L12-ordered Fe3Pt, (110) plane strained biaxially by +2.4% by r²SCAN → calculated density 11.36 g/cm^3, mean nearest-neighbour distance 2.550 Å, shortest Pt nearest-neighbour distance 2.550 Å, maximum first-shell Pt–neighbour separation r_max 2.711 Å, out-of-plane strain normal to (110) -3.714 %
germanium dioxide (I-4m2) by HSE → calculated density 3.289 g/cm^3, mean nearest-neighbour distance 1.738 Å, lattice parameter a 9.081 Å, lattice constant c 5.124 Å, mean distance d_avg of the 4 nearest atoms from the Ge site 1.740 Å; vs observed: GeO2 (phase not stated): density 4.25 g/cm³
Sc4TiO4 (I4/m) by r²SCAN → calculated density 4.522 g/cm^3, mean nearest-neighbour distance 2.182 Å, lattice parameter a 6.903 Å, lattice constant c 4.496 Å, mean distance d_avg of the 6 nearest atoms from the O site 2.208 Å
Sr4SnTe5 (R-3m) by r²SCAN → calculated density 4.995 g/cm^3, mean nearest-neighbour distance 3.316 Å, lattice parameter a 4.702 Å, lattice constant c 57.66 Å, mean distance d_avg of the 6 nearest atoms from the Sr site 3.344 Å